Calculated properties

- amorphous In-Ga-Zn oxide (In:Ga:Zn = 1:4:1), Ga atom (neighbours O at 1.81, 1.86 and 1.87 Å; H at 1.62 Å; nearest metal Ga at 2.95 Å; 1.62 Å from the defect) at an O vacancy holding two H (charge +1; as two H on metals; the missing O was bonded to 3 Ga and 1 Zn; nearest metals Ga at 1.8 Å, Ga at 2.0 Å, Ga at 2.4 Å, Zn at 2.5 Å and Ga at 3.5 Å): LAK on r2SCAN geometries (remark: a learned potential made the glass; the structure isn't a minimum in HSE06; the isotropic part lacks core polarization; this form is never the stable one in HSE06) A_iso(⁶⁹Ga) 22.7 MHz, smallest-magnitude ⁶⁹Ga A-tensor principal value 20.4 MHz, ⁶⁹Ga hyperfine principal value (intermediate in magnitude) 21.0 MHz, ⁶⁹Ga hyperfine coupling Azz (largest-magnitude principal value) 26.7 MHz
- Ga2O3 in the amorphous state, Ga atom (neighbours O at 1.90, 1.93, 1.94, 1.94, 2.05 and 2.16 Å; nearest metal Ga at 2.99 Å; 4.32 Å from the defect) at an O vacancy (charge +1; the missing O was bonded to 3 Ga; nearest metals Ga at 1.9 Å, Ga at 2.3 Å, Ga at 2.9 Å, Ga at 3.2 Å and Ga at 3.5 Å): LAK on r2SCAN geometries (remark: not checked against measurements; a learned potential made the glass; the isotropic part lacks core polarization; this form is never the stable one in HSE06) A_iso(⁶⁹Ga) 24.2 MHz, smallest-magnitude ⁶⁹Ga A-tensor principal value 23.8 MHz, ⁶⁹Ga hyperfine principal value (intermediate in magnitude) 24.1 MHz, ⁶⁹Ga hyperfine coupling Azz (largest-magnitude principal value) 24.8 MHz
- amorphous Ga-Zn-O with Ga:Zn = 2:1, Ga atom (neighbours O at 1.82, 1.84, 1.86 and 1.90 Å; nearest metal Zn at 2.82 Å; 3.23 Å from the defect) at an O vacancy (charge +1; the missing O was bonded to 2 Ga and 1 Zn; nearest metals Zn at 1.6 Å, Ga at 1.7 Å, Ga at 2.7 Å, Ga at 3.2 Å and Ga at 3.5 Å): LAK on r2SCAN geometries (remark: not checked against measurements; a learned potential made the glass; the isotropic part lacks core polarization; this form is never the stable one in HSE06) A_iso(⁶⁹Ga) -31.9 MHz, smallest-magnitude ⁶⁹Ga A-tensor principal value -30.8 MHz, ⁶⁹Ga hyperfine principal value (intermediate in magnitude) -31.6 MHz, ⁶⁹Ga hyperfine coupling Azz (largest-magnitude principal value) -33.2 MHz
- amorphous Ga-Zn-O with Ga:Zn = 1:1, Ga atom (neighbours O at 1.84, 1.85, 1.86 and 1.89 Å; nearest metal Zn at 3.18 Å; 4.83 Å from the defect) at an O vacancy (charge +1; the missing O was bonded to 1 Ga and 3 Zn; nearest metals Ga at 1.8 Å, Zn at 2.1 Å, Zn at 2.7 Å, Ga at 2.8 Å and Zn at 3.1 Å): r2SCAN meta-GGA (remark: not checked against measurements; a learned potential made the glass; this method's Ga and In couplings were 30 to 70% too small in two measured radicals; the isotropic part lacks core polarization; this form is never the stable one in HSE06) A_iso(⁶⁹Ga) 89.5 MHz, smallest-magnitude ⁶⁹Ga A-tensor principal value 85.5 MHz, ⁶⁹Ga hyperfine principal value (intermediate in magnitude) 86.0 MHz, ⁶⁹Ga hyperfine coupling Azz (largest-magnitude principal value) 96.9 MHz
- InGaZnO4 in the amorphous state, Ga atom (neighbours O at 1.83, 1.85, 1.90 and 1.90 Å; nearest metal Zn at 3.01 Å; 4.36 Å from the defect) at an O vacancy (charge +1; the missing O was bonded to 2 In, 1 Ga and 1 Zn; nearest metals In at 2.0 Å, Zn at 2.2 Å, Ga at 2.3 Å, In at 2.8 Å and Zn at 3.2 Å): HSE06 on r2SCAN geometries (remark: not checked against measurements; a learned potential made the glass; it may ionize in a larger cell; this method's Ga and In couplings were 30 to 70% too small in two measured radicals; the isotropic part lacks core polarization; this form is never the stable one in HSE06) A_iso(⁶⁹Ga) 133 MHz, smallest-magnitude ⁶⁹Ga A-tensor principal value 129 MHz, ⁶⁹Ga hyperfine principal value (intermediate in magnitude) 129 MHz, ⁶⁹Ga hyperfine coupling Azz (largest-magnitude principal value) 141 MHz
- amorphous Ga-Zn-O with Ga:Zn = 5:1, Ga atom (neighbours O at 1.81, 1.81 and 1.86 Å; nearest metal Ga at 2.72 Å; 1.59 Å from the defect) at an O vacancy (charge +1; the missing O was bonded to 3 Ga; nearest metals Ga at 1.6 Å, Ga at 1.7 Å, Ga at 2.6 Å, Ga at 3.3 Å and Ga at 3.4 Å): LAK on r2SCAN geometries (remark: not checked against measurements; a learned potential made the glass; the structure isn't a minimum in HSE06; the isotropic part lacks core polarization; this form is never the stable one in HSE06) A_iso(⁶⁹Ga) 708 MHz, smallest-magnitude ⁶⁹Ga A-tensor principal value 645 MHz, ⁶⁹Ga hyperfine principal value (intermediate in magnitude) 647 MHz, ⁶⁹Ga hyperfine coupling Azz (largest-magnitude principal value) 834 MHz
- amorphous In-Ga-Zn-O (In:Ga:Zn = 1:3:2), Ga atom (neighbours O at 1.83, 1.85, 1.86 and 1.92 Å; nearest metal Zn at 3.08 Å; 4.72 Å from the defect) at an O vacancy (charge +1; the missing O was bonded to 2 In and 1 Ga; nearest metals In at 1.6 Å, In at 2.3 Å, Ga at 2.8 Å, Zn at 3.3 Å and Ga at 3.4 Å): LAK on r2SCAN geometries (remark: not checked against measurements; a learned potential made the glass; the isotropic part lacks core polarization; this form is never the stable one in HSE06) A_iso(⁶⁹Ga) 40.8 MHz, smallest-magnitude ⁶⁹Ga A-tensor principal value 38.7 MHz, ⁶⁹Ga hyperfine principal value (intermediate in magnitude) 38.8 MHz, ⁶⁹Ga hyperfine coupling Azz (largest-magnitude principal value) 44.7 MHz